transition-state theory on HSE06-D3(BJ)//r2SCAN+rVV10 gives p-toluidine adsorbed on amorphous Si3N4 surface with 4.3 NH2 nm⁻² and 4.3 NH nm⁻² (supercell area of 1.16 nm²) (remark: not checked against measurements; one patch of a glass that a learned potential made; the slab has a lower form) an Arrhenius E_des for intact molecular desorption at 250 °C of 0.88 eV, a log10 of the molecular desorption rate constant in s⁻¹ at 150 °C of 7.4, a log10 of the molecular desorption rate constant in s⁻¹ at 250 °C of 9.5, a log10 of the molecular desorption rate constant in s⁻¹ at 350 °C of 10.8 and a log10 of the molecular desorption rate constant in s⁻¹ at 450 °C of 11.8. transition-state theory on ωB97M-V//r2SCAN+rVV10 gives HfCl4 adsorbed on a full inhibitor layer of (3-aminopropyl)triethoxysilane (bound by APTES + H* → SiC7H18NO2* + C2H6O; 1.4 per nm²) on a-SiO2 slab with 4.1 surface OH per nm² (supercell area of 1.45 nm²) (remark: not checked against measurements; one patch of a glass that a learned potential made; the slab has a lower form; with estimated vibrations) an Arrhenius E_des for intact molecular desorption at 250 °C of 1.02 eV, a log10 of the molecular desorption rate constant in s⁻¹ at 150 °C of 5.8, a log10 of the molecular desorption rate constant in s⁻¹ at 250 °C of 8.2 and a log10 of the molecular desorption rate constant in s⁻¹ at 350 °C of 9.7. transition-state theory on rev-vdW-DF2//r2SCAN+rVV10 gives diethylzinc adsorbed on a-Al2O3 slab with 7.2 surface OH per nm² (supercell area of 1.11 nm²) (remark: not checked against measurements; one patch of a glass that a learned potential made; the slab has a lower form) an Arrhenius E_des for intact molecular desorption at 250 °C of 0.76 eV, a log10 of the molecular desorption rate constant in s⁻¹ at 150 °C of 8.2, a log10 of the molecular desorption rate constant in s⁻¹ at 250 °C of 10.0, a log10 of the molecular desorption rate constant in s⁻¹ at 350 °C of 11.1 and a log10 of the molecular desorption rate constant in s⁻¹ at 450 °C of 12.0. transition-state theory on optB88-vdW//r2SCAN+rVV10 predicts that tetrakis(ethylmethylamido)hafnium adsorbed on a full inhibitor layer of (dimethylamino)trimethylsilane (bound by SiMe3(NMe2) + H* → SiC3H9* + C2H7N; 2.5 per nm²) on a-HfO2 slab with 6.7 surface OH per nm² (supercell area of 1.19 nm²) (remark: not checked against measurements; one patch of a glass that a learned potential made; with estimated vibrations) has an Arrhenius E_des for intact molecular desorption at 250 °C of 1.19 eV, a log10 of the molecular desorption rate constant in s⁻¹ at 150 °C of 6.2, a log10 of the molecular desorption rate constant in s⁻¹ at 250 °C of 8.9 and a log10 of the molecular desorption rate constant in s⁻¹ at 350 °C of 10.8. transition-state theory on r2SCAN+rVV10 predicts that H2 adsorbed on a full inhibitor layer of HCOOH (bound by HCOOH → CHO2* + ½ H2; 7.6 per nm²) on clean ruthenium (0001) surface (supercell area of 1.57 nm²) (remark: this method missed its lab check on layers' densities and losses) has an Arrhenius E_des for intact molecular desorption at 250 °C of 0.29 eV, a log10 of the prefactor of molecular desorption in s⁻¹ at 250 °C of 15.3, a log10 of the molecular desorption rate constant in s⁻¹ at 150 °C of 11.8, a log10 of the molecular desorption rate constant in s⁻¹ at 250 °C of 12.5 and a log10 of the molecular desorption rate constant in s⁻¹ at 350 °C of 12.9. transition-state theory on optB88-vdW//r2SCAN+rVV10 gives (cyclopentadienyl)tris(dimethylamido)hafnium adsorbed on a full inhibitor layer of benzotriazole (bound by benzotriazole → C6H4N3* + ½ H2; 4.7 per nm²), less one molecule per cell, on clean copper (111) surface (supercell area of 1.48 nm²) (remark: not checked against measurements; with estimated vibrations) an Arrhenius E_des for intact molecular desorption at 250 °C of 0.94 eV, a log10 of the molecular desorption rate constant in s⁻¹ at 150 °C of 7.9, a log10 of the molecular desorption rate constant in s⁻¹ at 250 °C of 10.1 and a log10 of the molecular desorption rate constant in s⁻¹ at 350 °C of 11.5. transition-state theory on r2SCAN+rVV10 predicts that MoOF4 adsorbed on clean tungsten (110) surface (supercell area of 1.13 nm²) (remark: the adsorbed molecule has a nearly broken bond) has an Arrhenius E_des for intact molecular desorption at 250 °C of 4.04 eV, a log10 of the prefactor of molecular desorption in s⁻¹ at 250 °C of 17.8, a log10 of the molecular desorption rate constant in s⁻¹ at 150 °C of -30.4, a log10 of the molecular desorption rate constant in s⁻¹ at 250 °C of -21.2, a log10 of the molecular desorption rate constant in s⁻¹ at 350 °C of -15.0 and a log10 of the molecular desorption rate constant in s⁻¹ at 450 °C of -10.5. transition-state theory on r2SCAN+rVV10 gives MoOF4 adsorbed on clean TiN(100) surface (supercell area of 1.16 nm²) (remark: not checked against measurements) an Arrhenius E_des for intact molecular desorption at 250 °C of 5.18 eV, a log10 of the prefactor of molecular desorption in s⁻¹ at 250 °C of 18.0, a log10 of the molecular desorption rate constant in s⁻¹ at 150 °C of -43.7, a log10 of the molecular desorption rate constant in s⁻¹ at 250 °C of -31.9, a log10 of the molecular desorption rate constant in s⁻¹ at 350 °C of -23.9 and a log10 of the molecular desorption rate constant in s⁻¹ at 450 °C of -18.1.